## VPbO$_{2}$ (R$\bar{3}$m, rhombohedral), uniaxial [1$\bar{1}$00] strain of +3%, laterally clamped
DFT (LDA) results
electronic DOS in a window of about ±0.2 eV centered on the Fermi energy: 0.973 states/eV per atom
average v$_{F}$: 2.135 10⁵ m/s
spin polarization near the Fermi level: 90.70 %
largest single-site spin moment (m$_{max}$): 1.682 μB

## MoP$_{2}$ (Cmc2$_{1}$, orthorhombic)
hybrid DFT (HSE06) results
lowest q = 0 optical phonon frequency ν$_{opt}$ (minus sign if imaginary): 224.4 cm-1

## Ti$_{2}$Nb$_{2}$SeS (Imma, orthorhombic), applied [010]–[001] shear of +2.25%
BEEF-vdW results
electronic DOS in a window of about ±0.4 eV centered on the Fermi energy: 0.668 states/eV per atom
E$_{strained}$ − E$_{unstrained}$: 0.590 meV/atom
τ$_{shear}$: 0.443 GPa

## CaY$_{2}$Ag$_{2}$Au (I4mm, tetragonal)
MS-B86bl results
mean atomic volume: 24.3 Å³/atom

## Be3RuTi4 (Im-3m)
DFT (LDA) results
electronic DOS in a window of about ±0.4 eV centered on the Fermi energy: 0.521 states/eV per atom

## TaMo$_{2}$VSi$_{4}$ (Pmm2, orthorhombic)
optPBE-vdW results
remark: doubtful: it includes the strain energy of another functional's geometry
E$_{f}$: -0.16 eV per atom

## Zn$_{6}$Te$_{5}$S (Cm, monoclinic), (001) in-plane biaxial strain of -1%
rVV10 results
E$_{strained}$ − E$_{unstrained}$: 1.637 meV/atom
mean in-plane stress (negative in compression): -0.959 GPa

## SrNiF6 (R-3m)
DFT (PBEsol) results
lowest q = 0 optical phonon frequency ν$_{opt}$ (minus sign if imaginary): -41.88 cm-1

## LaGaO$_{2}$S (P4mm, tetragonal)
MGGAC results
calculated bandgap: 2.35 eV

## Ca2NiAuIn4 (Amm2)
hybrid DFT (HSE06) results
mean atomic volume: 22.8 Å³/atom

## Al4N2PSb (Pm), +1.5% uniaxial strain along [001]
BLYP results
mean atomic volume: 17.2 Å³/atom

## Sb$_{2}$Se$_{5}$ (C2/c, monoclinic)
DFT (r2SCAN) results
mean atomic volume: 28.5 Å³/atom

## Mg$_{6}$ZrO$_{8}$ (Fm$\bar{3}$m, cubic)
vdW-DF2 results
remark: doubtful
hole eff. mass (directional harmonic avg.): 2.148 m₀

## A15 V$_{3}$Au (Pm$\bar{3}$n, cubic), (110) in-plane biaxial strain of +1.6%, no out-of-plane cell relaxation
r2SCAN+SOC results
electronic DOS in a window of about ±0.2 eV centered on the Fermi energy: 1.655 states/eV per atom
E$_{strained}$ − E$_{unstrained}$: 10.18 meV/atom
mean in-plane stress (negative in compression): 6.947 GPa

## HfZr2S2Se4 (P3m1), +0.75% biaxial strain in the (0001) plane
rev-vdW-DF2 results
calculated direct band gap: 0.884 eV

## SiBiSe$_{3}$ (R$\bar{3}$, rhombohedral)
rev-vdW-DF2 results
lowest q = 0 optical phonon frequency ν$_{opt}$ (minus sign if imaginary): 31.17 cm-1

## Mg$_{2}$HgTe$_{3}$ (Cc, monoclinic)
hybrid DFT (HSE06) results
E$_{f}$: -0.78 eV per atom

## Ga$_{5}$N$_{4}$As (I$\bar{4}$m2, tetragonal), keeping the Al$_{5}$N$_{4}$As lattice
HSE12s results
calculated bandgap: 0.00 eV

## Sr$_{4}$Zr$_{3}$PbO$_{12}$ (Im$\bar{3}$m, cubic)
DFT (PBEsol) results
E$_{f}$: -2.92 eV per atom

## Sn$_{3}$SSe$_{2}$ (C2/c, monoclinic)
hybrid DFT (HSE06) results
remark: doubtful: it includes the strain energy of another functional's geometry
E$_{f}$: -0.36 eV per atom

## LuAl$_{2}$Si$_{2}$ (P$\bar{3}$m1, trigonal), (0001) in-plane biaxial strain of +1.6%, no out-of-plane cell relaxation
hybrid DFT (HSE06) results
electronic DOS in a window of about ±0.2 eV centered on the Fermi energy: 0.248 states/eV per atom
E$_{strained}$ − E$_{unstrained}$: 6.090 meV/atom
mean in-plane stress (negative in compression): 2.982 GPa

## NiPt$_{5}$Fe$_{2}$ (I4/mmm, tetragonal)
MACE-MPA-0 (machine-learned potential) results
lowest q = 0 optical phonon frequency ν$_{opt}$ (minus sign if imaginary): 64.74 cm-1

## PdFeOTe (P4/nmm, tetragonal)
DFT (r2SCAN) results
remark: doubtful: it relaxed to a cell whose proportions differ from the given one's by over 8%
net spin moment: 1.07 μB/atom

## AgTe$_{2}$ (C2/c, monoclinic)
hybrid DFT (HSE06) results
calculated bandgap: 0.00 eV